| compound | symmetry | system | method | E_vac − E_VBM [eV] |
|---|---|---|---|---|
| CoI3 | R-3 | 2D sheet, 2 monolayers | r2SCAN | 5.7 |